Calculated properties

With HSE06, we obtain for Cu2GaO4V [P-6m2] a net spin moment of 0.25 μB/atom.

When Fe3O4 (Fd-3m) is measured, the saturation moment per atom is 0.6 μB (spinel). With HSE06, we obtain for cubic Fe3O4 a net spin moment of 0.57 μB/atom.